Calculated properties

[PBE+D3(BJ)] W4S7Te (Cm), sheet, 2 layers: average nearest-neighbour interatomic distance = 2.434 Å, height difference Δz between the highest and lowest atoms = 9.877 Å, mean spacing of neighbouring layers = 6.329 Å